{"formula": "K3Ta2AsO9", "sg": "P-3m1", "xc": "PBEsol", "isotropic shear modulus μ (Hill approximation) [GPa]": 133.7, "polycrystalline Young's modulus (Hill) [GPa]": 326.1, "elastic constant C11 [GPa]": 365.4, "elastic constant C12 [GPa]": 101.3, "elastic constant C13 [GPa]": 115.0}
{"formula": "Al2AsSb", "sg": "P-4m2", "case": "superlattice, 1/1 stacking", "xc": "PET-OMat-S (machine-learned potential)", "isotropic shear modulus μ (Hill approximation) [GPa]": 32.72, "polycrystalline Young's modulus (Hill) [GPa]": 82.46, "Poisson's ratio νH in the Hill approximation": 0.260, "Vickers hardness (empirical model) [GPa]": 4.940, "vL (polycrystal) [km s⁻¹]": 5.096, "transverse sound velocity vt of the polycrystalline aggregate [km s⁻¹]": 2.901}
{"formula": "KRb2CuO2", "sg": "I4/mmm", "xc": "PBEsol", "isotropic shear modulus μ (Hill approximation) [GPa]": 11.57, "polycrystalline Young's modulus (Hill) [GPa]": 30.91, "elastic constant C11 [GPa]": 54.56, "elastic constant C12 [GPa]": 10.08, "elastic constant C13 [GPa]": 17.00}
{"formula": "AlCGaLaMn2", "sg": "P4mm", "xc": "r²SCAN", "remark": "doubtful", "isotropic shear modulus μ (Hill approximation) [GPa]": 74.97, "polycrystalline Young's modulus (Hill) [GPa]": 182.6, "elastic constant C11 [GPa]": 197.0, "elastic constant C12 [GPa]": 71.00, "elastic constant C13 [GPa]": 63.67, "elastic constant C33 [GPa]": 182.2}
{"formula": "Cr5Se6Ti", "sg": "P-31m", "xc": "MACE-MPA-0 (machine-learned potential)", "isotropic shear modulus μ (Hill approximation) [GPa]": 21.76, "polycrystalline Young's modulus (Hill) [GPa]": 58.02, "highest Gamma-point phonon wavenumber of the calculated cell [cm⁻¹]": 170.0, "Poisson's ratio νH in the Hill approximation": 0.333, "vL (polycrystal) [km s⁻¹]": 3.903, "transverse sound velocity vt of the polycrystalline aggregate [km s⁻¹]": 1.954}
{"formula": "Na4SSe", "sg": "P4/mmm", "xc": "PET-OMAD-S (machine-learned potential)", "isotropic shear modulus μ (Hill approximation) [GPa]": 15.15, "polycrystalline Young's modulus (Hill) [GPa]": 37.80, "highest Gamma-point phonon wavenumber of the calculated cell [cm⁻¹]": 230.5, "energy relative to the composition-weighted average of Na2S and Na2Se in their Fm-3m forms [meV atom⁻¹]": 3.909, "Poisson's ratio νH in the Hill approximation": 0.248, "vL (polycrystal) [km s⁻¹]": 4.435}
{"formula": "TaCoCuAl", "sg": "F-43m", "xc": "r²SCAN", "isotropic shear modulus μ (Hill approximation) [GPa]": 64.52, "polycrystalline Young's modulus (Hill) [GPa]": 175.0, "elastic constant C11 [GPa]": 245.9, "elastic constant C12 [GPa]": 181.8, "elastic constant C44 [GPa]": 102.7, "Poisson's ratio νH in the Hill approximation": 0.356}
{"formula": "Sn5Si2C", "sg": "Cmm2", "xc": "MACE-MPA-0 (machine-learned potential)", "remark": "doubtful: it relaxed to a cell whose proportions differ from the given one's by over 8%", "isotropic shear modulus μ (Hill approximation) [GPa]": 8.28, "polycrystalline Young's modulus (Hill) [GPa]": 23.64, "Poisson's ratio νH in the Hill approximation": 0.429, "vL (polycrystal) [km s⁻¹]": 3.511, "transverse sound velocity vt of the polycrystalline aggregate [km s⁻¹]": 1.241, "θD^el [K]": 142.5}
{"formula": "Co3LuScTi", "sg": "C2/m", "xc": "MACE-MPA-0 (machine-learned potential)", "isotropic shear modulus μ (Hill approximation) [GPa]": 47.72, "polycrystalline Young's modulus (Hill) [GPa]": 124.8, "highest Gamma-point phonon wavenumber of the calculated cell [cm⁻¹]": 246.8, "energy relative to the composition-weighted average of Sc2TiCo3 and Lu2TiCo3 in their Cmmm forms [meV atom⁻¹]": 10.30, "Poisson's ratio νH in the Hill approximation": 0.307, "vL (polycrystal) [km s⁻¹]": 4.604}
{"formula": "Cl4CsPdRb", "sg": "Pmmm", "xc": "N12", "isotropic shear modulus μ (Hill approximation) [GPa]": 5.92, "polycrystalline Young's modulus (Hill) [GPa]": 14.93, "Poisson's ratio νH in the Hill approximation": 0.261, "vL (polycrystal) [km s⁻¹]": 2.430, "transverse sound velocity vt of the polycrystalline aggregate [km s⁻¹]": 1.382}
{"formula": "H4In3S4Tl", "sg": "P1", "xc": "MACE-MPA-0+D3(BJ) (machine-learned potential)", "remark": "doubtful: it relaxed to a cell whose proportions differ from the given one's by over 8%", "isotropic shear modulus μ (Hill approximation) [GPa]": 7.18, "polycrystalline Young's modulus (Hill) [GPa]": 18.61, "highest Gamma-point phonon wavenumber of the calculated cell [cm⁻¹]": 4175, "Poisson's ratio νH in the Hill approximation": 0.296}
{"formula": "MgPb4S3Se2", "sg": "I4mm", "xc": "PET-OMAD-S (machine-learned potential)", "isotropic shear modulus μ (Hill approximation) [GPa]": 19.42, "polycrystalline Young's modulus (Hill) [GPa]": 51.54, "elastic constant C11 [GPa]": 84.01, "elastic constant C12 [GPa]": 54.06, "elastic constant C13 [GPa]": 13.33, "elastic constant C33 [GPa]": 117.3}
{"formula": "CaO4Se", "sg": "I4_1/amd", "xc": "PBEsol", "isotropic shear modulus μ (Hill approximation) [GPa]": 30.26, "polycrystalline Young's modulus (Hill) [GPa]": 79.56, "elastic constant C11 [GPa]": 126.0, "elastic constant C12 [GPa]": 18.89, "elastic constant C13 [GPa]": 47.58}
{"formula": "B2CIr2Y", "sg": "I4/mmm", "xc": "PET-OMat-S (machine-learned potential)", "isotropic shear modulus μ (Hill approximation) [GPa]": 60.29, "polycrystalline Young's modulus (Hill) [GPa]": 166.0, "elastic constant C11 [GPa]": 331.8, "elastic constant C12 [GPa]": 172.4, "elastic constant C13 [GPa]": 174.1, "elastic constant C33 [GPa]": 310.8}
{"formula": "Na2Pb2S3", "sg": "C2/m", "xc": "PET-OMAD-S (machine-learned potential)", "isotropic shear modulus μ (Hill approximation) [GPa]": 12.18, "polycrystalline Young's modulus (Hill) [GPa]": 31.14, "Poisson's ratio νH in the Hill approximation": 0.279, "vL (polycrystal) [km s⁻¹]": 2.919, "transverse sound velocity vt of the polycrystalline aggregate [km s⁻¹]": 1.617, "θD^el [K]": 175.9}
{"formula": "ilmenite-type MgGeO3", "sg": "R-3", "xc": "PET-OMAD-S (machine-learned potential)", "isotropic shear modulus μ (Hill approximation) [GPa]": 94.89, "polycrystalline Young's modulus (Hill) [GPa]": 240.8, "elastic constant C11 [GPa]": 347.8, "elastic constant C12 [GPa]": 134.4, "elastic constant C13 [GPa]": 87.16, "elastic constant C33 [GPa]": 272.6}